With r²SCAN+rVV10, we obtain for Cs₂AsTe₃ [P2₁/c] a Te 5s orbital occupancy per atom of 1.9, a tellurium 5s band centre (filled states only, valence band top at zero) of -10.45 eV, a Te 5p orbital occupancy per atom of 4.5 and a tellurium 5p band centre (filled states only, valence band top at zero) of -1.86 eV.
With r²SCAN+U shifted to the HSE06 gap, we obtain for Sr₆MgW₄O₁₈ [P1] a n (λ = 589 nm, E at 37° to a) of 2.10, a refractive index n at 40° from [010] (λ = 589 nm) of 2.11 and a 589 nm refractive index for polarization 37° off the c-axis of 2.41.
Calculations on PrPtSb [P6₃mc] with DFT-r2SCAN yield a plasma frequency ω_p of 2.27 eV, a Fermi velocity v_F (rms) of 4.38 ×10⁵ m/s, a ρ_0λ product of 46.9 ×10⁻¹⁶ Ω m², a ħω_p,min of 1.48 eV, a largest intraband plasma frequency of 2.58 eV and a ρ_0λ along the best axis of 38.6 ×10⁻¹⁶ Ω m².
Calculations on CsNaSiH₆ [P312] with r²SCAN shifted to the HSE06 gap yield a direct optical absorption onset E_onset at 1 μm⁻¹ of 3.78 eV, a theoretical absorption threshold measured from the band-gap energy of 0.82 eV, a direct optical absorption onset E_onset at 10 μm⁻¹ of 4.68 eV, a direct absorption coefficient at 589 nm of 0.00 per μm and a theoretical maximum power conversion efficiency of a 0.5 μm thick solar cell from direct absorption of 0.9 %.